Calculated properties

Hf5Si3 (P6_3/mcm) | HSE06 | computed band gap Eg: 0.00 eV
HfTiAsSb (P63mc) | HSE06 | computed band gap Eg: 0.00 eV
Ti2SnPtS8 (P3m1), ε_biax = -2.4% in the (0001) plane | GW (G₀W₀@HSE06) | computed band gap Eg: 1.03 eV
dimanganese trisulfide (Mn2S3) (R-3c), pressure: 1.5 GPa | HSE06 | computed band gap Eg: 0.00 eV
tantalum monoboride (TaB) (Cmcm), ε_biax = +1% in the (001) plane | HSE06 | computed band gap Eg: 0.00 eV [lab value: unstrained TaB (Cmcm): band gap 0 eV (a metal, no gap)]
BaAgPO4 (I-4) | HSE06 | computed band gap Eg: 4.19 eV
tetragonal caesium tin bromide, biaxially strained by +3% in the (001) plane, cell otherwise fixed | PBEsol | computed band gap Eg: 0.65 eV
MnFe4Al3 (P4/mmm), +2% uniaxial strain parallel to [001] | HSE06 (remark: doubtful: the cell isn't fully relaxed) | computed band gap Eg: 0.00 eV
HfNi4Zn (F-43m) | r²SCAN | computed band gap Eg: 0.00 eV
Hg3HfSe2Br6 (P21/c) | HSE06 | computed band gap Eg: 3.22 eV
MgCoNi3O8 (R-3m), +1.5% biaxial strain in the (11-20) plane | HSE06 | computed band gap Eg: 0.00 eV
In3Se3S (R-3m) | TM | computed band gap Eg: 0.00 eV
TaMn2Ga (P4/mmm), ε_biax = +2.4% in the (001) plane | PBEsol | computed band gap Eg: 0.00 eV
NbO2 (P21/c) | HSE06 | computed band gap Eg: 1.25 eV [lab value: NbO2 (I41/a): band gap 0.88 eV]
dizirconium silicide (Zr2Si) (I4/mcm) | HISS | computed band gap Eg: 0.00 eV [lab value: band gap 0 eV (tetragonal, metallic, no gap)]
Mg2Zn5O7 (Imm2), ordered Imm2 structure with 48% unlike-atom pairs | HSE06 | computed band gap Eg: 2.97 eV
ZrPt2Se6 (C2/m) | HSE06+D3 | computed band gap Eg: 1.08 eV
VPtS4 (Cm), spin-parallel state | rev-vdW-DF2 | computed band gap Eg: 0.00 eV
K3Tl2AuO2Te (P-4m2) | HSE06 | computed band gap Eg: 1.42 eV
δ-Al3Ni2 (P-3m1), [1-100]–[0001] shear strain: +1.5% | HSE06 | computed band gap Eg: 0.00 eV
PbCd3S3Se (R3m) | PBEsol | computed band gap Eg: 0.94 eV
MoPt3S8 (C2/m) | SOGGA | computed band gap Eg: 0.00 eV
CdNi2 (Pnma) | r²SCAN | computed band gap Eg: 0.00 eV
YInPt2O7 (Imma) | LDA | computed band gap Eg: 1.68 eV